First-principles data

## Mg1 Pd6 W1 (P4/mmm)
r²SCAN results
DOS within ~0.4 eV of E_F: 0.399 states/eV per atom

## Ba1 Cd2 Cs2 Se4 (C2/m), Cl_Se defect (3-fold site), 1 in 12
GGA-PBEsol results
substitution energy: 0.21 eV

## Ag6 Ba2 La1 (P6/mmm)
GGA-PBEsol results
remark: without LO-TO splitting
highest phonon wavenumber at q = 0 (without LO–TO splitting): 158 cm-1

## B4 Mn3 (100) surface (Immm), 5.8 Å film
HSE03 results
remark: doubtful
vacuum work function: 4.37 eV

## In1 Ni3 Se2 Sn1 (R3̄m), Sn_In× defect, 28-atom cell
r²SCAN results
DOS within ~0.4 eV of E_F: 0.507 states/eV per atom

## Ca1 Mg1 Sb1 (I4/mmm), Hf_Ca defect, 1 in 18
HSE results
remark: doubtful
substitution energy: 1.88 eV

## C14 ZrV₂ (101̄0) surface, 8.9 Å film
vdW-DF2 results
remark: doubtful: it includes the strain energy of another functional's geometry
γ_surf: 1.83 J m⁻²

## Y5Ru4Ni (P4/mmm), (110) surface, 7.1 Å film
r2SCAN+rVV10 results
vacuum work function: 3.89 eV

## La3NiCu3 (C2/m)
SOGGA results
DOS within ~0.4 eV of E_F: 0.782 states/eV per atom

## HfZrN2 (P-6m2), neutral Hf vacancy, 48-atom cell, from the pure elements
GGA-PBEsol results
defect formation energy: 4.34 eV

## Nb1 S6 Se2 W3 (P3m1)
MGGAC results
DOS within ~0.4 eV of E_F: 0.201 states/eV per atom

## ordered ZrSe₁.₅Te₀.₅ (C2/m)
rVV10 results
mean atomic volume: 27.6 Å3/atom